Bi4P6Se18 (P-1, #2), S on the Se site (S_Se), site 2i at 0.17 0.78 0.3 by r2SCAN+rVV10 with HSE06 band edges -> unpaired electrons (charge +1) 1, unpaired electrons (charge 0) 0.00
strontium oxide (SrO3) (Aea2, #41), F on the O site (F_O), site 8b at 0.12 0.14 0.62 by r2SCAN with HSE06 band edges (remark: further charges may be stable; Its formation energy is below zero at every Fermi level, so either the crystal takes up this defect in bulk, or a competing phase that would limit it isn't listed) -> unpaired electrons (charge 0) 1, unpaired electrons (charge -1) 0.00
Bi6WO12 (R-3), N on O's site, site 18f at 0.04 0.17 0.88 by r2SCAN+rVV10 with HSE06 band edges -> unpaired electrons (charge +3) 0.00, unpaired electrons (charge +2) 1, unpaired electrons (charge +1) 0.00, unpaired electrons (charge -1) 0.00
Ca2Ge7O16 (P-4b2), interstitial O by r2SCAN with HSE06 band edges -> unpaired electrons (charge +2) 2, unpaired electrons (charge +1) 1, unpaired electrons (charge 0) 0.00, unpaired electrons (charge -2) 0.00
tungsten molybdenum selenide (WMoSe4) (Cmm2, #35), Re on the W site (Re_W) by r2SCAN+rVV10 with HSE06 band edges -> unpaired electrons (charge +1) 0.00, unpaired electrons (charge 0) 1, unpaired electrons (charge -1) 0.00
SnGe7Te8 (R3m, #160), Sb on the Sn site (Sb_Sn) by r2SCAN+rVV10 with HSE06 band edges (remark: further charges may be stable) -> unpaired electrons (charge +1) 0.00, unpaired electrons (charge 0) 1
K2NiF4-type calcium orthogermanate (I4/mmm, #139), vacant Ca site (Va_Ca) by r2SCAN with HSE06 band edges -> unpaired electrons (charge +2) 2, unpaired electrons (charge +1) 1, unpaired electrons (charge 0) 0.00, unpaired electrons (charge -1) 1, unpaired electrons (charge -2) 0.00
lithium praseodymium oxide (LiPrO2) (P21/c, #14), F on the O site (F_O), site 4e at 0.07 0.63 0.8 by r2SCAN with HSE06 band edges (remark: further charges may be stable) -> unpaired electrons (charge +1) 0.00, unpaired electrons (charge 0) 1
LaMg3Bi3 (R-3), Te on Bi's site by r2SCAN+rVV10 with HSE06 band edges (remark: further charges may be stable) -> unpaired electrons (charge +1) 0.00, unpaired electrons (charge 0) 1
Al4GeO8 (C2/m, #12), Mg on the Al site (Mg_Al), site 4i at 0.24 0 0.64 by r2SCAN with HSE06 band edges (remark: further charges may be stable) -> unpaired electrons (charge 0) 1, unpaired electrons (charge -1) 0.00
HgRh2Se4 (Fd-3m), interstitial Hg by r2SCAN with HSE06 band edges -> unpaired electrons (charge +2) 0.00, unpaired electrons (charge +1) 1, unpaired electrons (charge 0) 0.00
1:2 ordered perovskite barium magnesium niobate, vacant O site (Va_O), site 6i at 0.17 0.83 0.67 by r2SCAN with HSE06 band edges (remark: further charges may be stable) -> unpaired electrons (charge +2) 0.00, unpaired electrons (charge +1) 1, unpaired electrons (charge 0) 0.00